Computed values

According to PBEsol, La<sub>2</sub>Pd<sub>15</sub>Ag<sub>2</sub> (space group R-3m) has an intrinsic resistivity at 300 K of 62.4 μΩ·cm.
At the PBEsol level, Ti<sub>4</sub>NbC<sub>4</sub> (space group C2/m) shows an intrinsic resistivity at 300 K of 18.8 μΩ·cm.
According to r2SCAN, WAs<sub>2</sub> (space group C2/m) has an intrinsic resistivity at 300 K of 66.5 μΩ·cm.
At the PBEsol level, ScGe (space group Cmcm) shows an intrinsic resistivity at 300 K of 19.6 μΩ·cm.
According to PBEsol, Sc<sub>6</sub>Te<sub>2</sub>S (space group P2<sub>1</sub>/c) has an intrinsic resistivity at 300 K of 176.2 μΩ·cm.
According to PBEsol, Ni<sub>2</sub>TiAl (space group Fm-3m) has an intrinsic resistivity at 300 K of 42.1 μΩ·cm.
According to r2SCAN, Ho<sub>3</sub>Pd<sub>4</sub>Ge<sub>4</sub> (space group Immm) has an intrinsic resistivity at 300 K of 72.5 μΩ·cm.
At the PBEsol level, LiPd (space group P-6m2) shows an intrinsic resistivity at 300 K of 3.6 μΩ·cm.
At the r2SCAN level, Sc<sub>6</sub>Ir<sub>2</sub>O (space group P2<sub>1</sub>/c) shows an intrinsic resistivity at 300 K of 225.6 μΩ·cm.
At the r2SCAN level, Ti<sub>5</sub>VC<sub>6</sub> (space group C2/m) shows an intrinsic resistivity at 300 K of 21.3 μΩ·cm.
At the PBEsol level, Sc<sub>5</sub>HfN<sub>5</sub> (space group C2/m) shows an intrinsic resistivity at 300 K of 17.7 μΩ·cm.
According to r2SCAN, YRh<sub>3</sub>C (space group Pm-3m) has an intrinsic resistivity at 300 K of 25.0 μΩ·cm.